crystal, space group, functional, electron effective mass [m_0]
orthorhombic Rb2KCs3O6, Imm2, N12, 0.67